{"compound": "interstitial W atom located within the sheet of suspended single-layer Janus 2H-WSSe", "method": "HSE06 hybrid DFT", "remark": "the same atoms are lower as another defect; such sites, shapes and spins missed their lab check", "net spin moment (charge +1) [μB]": 1, "net spin moment (charge 0) [μB]": 0.0, "net spin moment (charge -2) [μB]": 0.0}
{"compound": "extra magnesium atom in amorphous hydrogenated silicon carbide (a-SiC:H) with H content of 42%", "system": "defect charge 0, ensemble average over cells", "method": "r2SCAN meta-GGA", "remark": "the glass is a bond-switching model", "net spin moment (at the transition state of migration) [μB]": 0, "distance from Mg to its nearest atom (at the transition state of migration) [Å]": 1.88, "strain energy of the glass (at the transition state of migration) [eV]": 2.74}
{"compound": "2% biaxially tensile-strained free-standing ML 2H-WSe₂ containing one Re_W defect", "method": "HSE06 hybrid DFT", "remark": "such sites, shapes and spins missed their lab check", "net spin moment (charge -1) [μB]": 0.0, "distance from the Re atom to its nearest neighbour, Se (charge -1) [Å]": 2.45, "Bader charge of the Re atom (charge -1) [e]": 0.66}
{"compound": "Si dangling bond (backed by two O and one Si) with B in place of the Si near the interface of SiO2 on Si(110)", "system": "1.4 angstroms inside the SiO₂ (amorphous) from interface 1", "method": "HSE06 hybrid DFT", "remark": "one site in one model", "net spin moment (charge state 0) [μB]": 0.00, "length of the B atom's shortest bond, to O (charge state 0) [Å]": 1.356, "intrinsic atomic orbital (IAO) charge of the B atom (charge state 0) [e]": 0.42}
{"compound": "an O vacancy with added N near the interface of amorphous HfO2 on amorphous InGaZn4O7", "system": "1.8 Å into the amorphous InGaZn4O7 from interface 1", "method": "HSE06 hybrid DFT", "remark": "one site in one model", "net spin moment (charge state +3) [μB]": 0.00, "length of the N atom's shortest bond, to O (charge state +3) [Å]": 1.412, "intrinsic atomic orbital (IAO) charge of the N atom (charge state +3) [e]": -0.09}
{"compound": "atomic phosphorus (one atom) on a pristine freestanding monolayer h-BN nanosheet", "system": "where the atom lands", "method": "rev-vdW-DF2 on r²SCAN+rVV10 geometries", "net spin moment [μB]": 3}
{"compound": "C dangling bond (backed by three Si) near the interface of nitrided SiO2 on 4H-SiC(11-20)", "system": "4H-SiC side, 0.8 Å from interface no. 2", "method": "HSE06 hybrid DFT", "remark": "one site in one model", "net spin moment (charge state 0) [μB]": 1, "length of the C atom's shortest bond, to Si (charge state 0) [Å]": 1.85, "intrinsic atomic orbital (IAO) charge of the C atom (charge state 0) [e]": -0.86, "largest Hirshfeld spin of one atom, on C (charge state 0) [μB]": 0.62}
{"compound": "single titanium atom adsorbed on a suspended SnO monolayer", "method": "HSE06 hybrid DFT", "remark": "the same atoms are lower as another defect; such sites, shapes and spins missed their lab check", "net spin moment (charge +2) [μB]": 2, "distance from the Ti atom to its nearest neighbour, O (charge +2) [Å]": 1.80, "height of the Ti atom above the sheet's outer atomic plane (charge +2) [Å]": 0.25, "Bader charge of the Ti atom (charge +2) [e]": 1.74, "net spin moment (charge +1) [μB]": 1, "distance from the Ti atom to its nearest neighbour, O (charge +1) [Å]": 1.82}
{"compound": "Cl/β-antimonene (adatom on a free-standing monolayer)", "method": "HSE06 hybrid DFT", "remark": "such sites, shapes and spins missed their lab check", "net spin moment (charge +1) [μB]": 0.0, "distance from the Cl atom to its nearest neighbour, Sb (charge +1) [Å]": 2.35, "height of the Cl atom above the sheet's outer atomic plane (charge +1) [Å]": 1.57, "Bader charge of the Cl atom (charge +1) [e]": -0.54, "net spin moment (charge 0) [μB]": 1, "distance from the Cl atom to its nearest neighbour, Sb (charge 0) [Å]": 2.49}
{"compound": "Ga-site Bi in free-standing GaSe single layer", "method": "HSE06 hybrid DFT", "remark": "such sites, shapes and spins missed their lab check", "net spin moment (charge -2) [μB]": 0.0, "distance from the Bi atom to its nearest neighbour, Ga (charge -2) [Å]": 2.63, "Bader charge of the Bi atom (charge -2) [e]": 0.18}
{"compound": "Cr on Mo's site in free-standing monolayer 2H-MoTe2", "method": "HSE06 hybrid DFT", "remark": "may be a broken-symmetry spin state; such sites, shapes and spins missed their lab check", "net spin moment (charge +1) [μB]": 1, "net spin moment (charge 0) [μB]": 0.0, "net spin moment (charge -1) [μB]": 1, "net spin moment (charge -2) [μB]": 2}
{"compound": "an N vacancy near the interface of pseudomorphic Al0.25Ga0.75N on GaN(0001)", "system": "3.5 Å into the Al0.25Ga0.75N from interface 1, the Ga face, (0001), of GaN against Al0.25Ga0.75N, at a site bonded to 1 Al + 3 Ga", "method": "HSE06 hybrid DFT", "remark": "one site in one model", "net spin moment (charge state +2) [μB]": 1, "shortest distance across the vacancy, Ga-Ga (charge state +2) [Å]": 3.49, "largest Hirshfeld spin of one atom, on Ga (charge state +2) [μB]": 0.16}
{"compound": "interstitial O near the interfaces of the HfO₂/SiO₂/Si(001) structure", "system": "upper (001) Si/SiO₂ face, interface 1, 0.6 Å into Si, bonded to 2 Si (charge 0) or 2 Si (charge -2)", "method": "HSE06 hybrid DFT", "remark": "one site in one model", "net spin moment (charge state -2) [μB]": 0.00, "length of the O atom's shortest bond, to Si (charge state -2) [Å]": 1.701, "intrinsic atomic orbital (IAO) charge of the O atom (charge state -2) [e]": -0.96}
{"compound": "In vacancy with 2 added H atoms near the amorphous HfO₂/amorphous In₃GaZn₂O₈ interface", "system": "3.2 angstroms inside the In₃GaZn₂O₈ (amorphous) from interface 1", "method": "HSE06 hybrid DFT", "remark": "one site in one model; the passivant doesn't stay bonded at the defect", "net spin moment (charge state +1) [μB]": 0.00}
{"compound": "an O vacancy with added F near the interface of amorphous HfO2 on amorphous InGa3Zn2O8", "system": "2.0 Å into the amorphous HfO2 from interface 1", "method": "HSE06 hybrid DFT", "remark": "one site in one model", "net spin moment (charge state +1) [μB]": 0.00, "length of the F atom's shortest bond, to Hf (charge state +1) [Å]": 2.236, "intrinsic atomic orbital (IAO) charge of the F atom (charge state +1) [e]": -0.51}
{"compound": "In vacancy with 3 added H atoms near the amorphous Al₂O₃/amorphous In₃GaZn₂O₈ interface", "system": "2.3 angstroms inside the In₃GaZn₂O₈ (amorphous) from interface 1", "method": "HSE06 hybrid DFT", "remark": "one site in one model", "net spin moment (charge state +1) [μB]": 1, "largest Hirshfeld spin of one atom, on O (charge state +1) [μB]": 0.85}
{"compound": "an O vacancy near the interface of amorphous Al2O3 on amorphous InGa3Zn2O8", "system": "2.6 Å into the amorphous InGa3Zn2O8 from interface 1, at a site bonded to 1 Ga + 2 Zn", "method": "HSE06 hybrid DFT", "remark": "one site in one model", "net spin moment (charge state +2) [μB]": 0.00, "shortest distance across the vacancy, Ga-Zn (charge state +2) [Å]": 3.41}
{"compound": "an O vacancy near the interface of Al2O3 on cation-terminated In0.5Ga0.5As(001)", "system": "0.8 Å into the amorphous Al2O3 from interface 2, the lower cation-terminated (001) face of In0.5Ga0.5As against Al2O3, at a site bonded to 1 Al + 1 Ga + 1 In", "method": "HSE06 hybrid DFT", "remark": "one site in one model", "net spin moment (charge state 0) [μB]": 0.00, "shortest distance across the vacancy, Al-In (charge state 0) [Å]": 2.79}
{"compound": "an N vacancy with added 2 H near the interface of Si3N4 on Si(001)", "system": "0.1 Å into the Si from interface 1", "method": "HSE06 hybrid DFT", "remark": "one site in one model", "net spin moment (charge state -1) [μB]": 0.00}
{"compound": "freestanding 2H-phase WS₂ monolayer with one S atom replaced by Cl under 2% in-plane biaxial compression", "method": "HSE06 hybrid DFT", "remark": "such sites, shapes and spins missed their lab check", "net spin moment (charge +1) [μB]": 0.0, "distance from the Cl atom to its nearest neighbour, W (charge +1) [Å]": 2.44, "Bader charge of the Cl atom (charge +1) [e]": -0.52, "net spin moment (charge 0) [μB]": 1, "distance from the Cl atom to its nearest neighbour, W (charge 0) [Å]": 2.48, "Bader charge of the Cl atom (charge 0) [e]": -0.55}
{"compound": "O vacancy near the interface of m-HfO₂(001) on a-SiO₂", "system": "0.5 Å into the monoclinic HfO2 from interface 2, at a site bonded to 2 Hf + 1 Si", "method": "HSE06 hybrid DFT", "remark": "one site in one model", "net spin moment (charge state -2) [μB]": 0.00, "shortest distance across the vacancy, Si-Hf (charge state -2) [Å]": 2.71}
{"compound": "a Si vacancy near the interface of pseudomorphic Si0.75Ge0.25 on Si(001)", "system": "4.8 Å into the Si0.75Ge0.25 from interface 1, at a site bonded to 4 Si", "method": "HSE06 hybrid DFT", "remark": "one site in one model; the defect moves or rebonds away from this site", "net spin moment (charge state +1) [μB]": 1, "shortest distance across the vacancy, Si-Si (charge state +1) [Å]": 2.35, "largest Hirshfeld spin of one atom, on Si (charge state +1) [μB]": 0.40}
{"compound": "O vacancy near the interface of m-ZrO₂(001) on a-SiO₂", "system": "5.9 Å into monoclinic ZrO₂ from interface 1, site bonded to 3 Zr", "method": "HSE06 hybrid DFT", "remark": "one site in one model", "net spin moment (charge state +1) [μB]": 1, "shortest distance across the vacancy, Zr-Zr (charge state +1) [Å]": 3.43, "largest Hirshfeld spin of one atom, on Zr (charge state +1) [μB]": 0.31}
{"compound": "individual O atom on a suspended single-layer h-BN membrane with an isolated nitrogen monovacancy", "system": "the relaxed defect's two sides differ, and one is called the upper, where it lands from below", "method": "HSE06-D3(BJ) on r²SCAN+rVV10 geometries", "net spin moment [μB]": 1, "computed gap between the filled and empty levels at Γ (in a periodic sheet of 71 atoms) [eV]": 2.00}